Simulation summary

With r2SCAN, we obtain for the lead silicide PbSi3 in C2/m an average of the 4 shortest interatomic distances from the Pb site of 2.660 Å.
Calculations on ordered PbSi0.5Ge1.5 in Cm with r2SCAN yield an average of the 4 shortest interatomic distances from the Pb site of 2.774 Å.